First-principles data

A Cl atom (in ClMoO2; bonded to Mo) of reacted MoO2Cl2 (split into ClMoO2 (on O and Y) and Cl (on Y)) on fluorinated bixbyite Y₂O₃(111) surface (3.1 bridging F/nm²) (0.52 nm⁻² coverage) was studied in r2SCAN+rVV10 (remark: other products may be lower), where its r(Cl-Mo) equals 2.25 Å and its vertical offset Δz from the highest non-H atom of the pre-adsorption surface equals 2.8 Å.
A Cl atom (in Cl4Mo; bonded to Mo) of reacted MoCl5 (split into Cl4Mo (on Ir and O) and Cl (on Ir)) on Ir(111), with a quarter layer of O in fcc hollows (2×2) (coverage 0.98 per nm²) was studied in r2SCAN+rVV10 (remark: other products may be lower), where its r(Cl-Mo) equals 2.31 Å and its vertical offset Δz from the highest non-H atom of the pre-adsorption surface equals 3.3 Å.
Within r2SCAN+rVV10, a Cl atom (bonded to Mo, and to C of the surface) of intact adsorbed MoO2Cl2 on unpassivated diamond (100) 2×1 with symmetric dimers (0.99 nm⁻² coverage) (remark: partly dissociated, with a bond stretched by over 18%) is found to have a r(Cl-Mo) of 2.82 Å, a Cl(adsorbate)-C(surface) bond distance of 1.79 Å and a vertical offset Δz from the highest non-H atom of the pre-adsorption surface of 1.7 Å.